Simulation summary

crystal	system	theory	diffusion barrier [RT]	common logarithm of the Henry constant in mmol per gram per bar
ATO-framework AlPO4 at T = 325 K and P = 4 bar	adsorptive: pure CF4	VASP (PBE-D3)	0.278	0.447
ATO-framework SiO2 at T = 207 K and P = 6 bar	Kr, single gas	VASP (PBE-D3)	0.350	2.77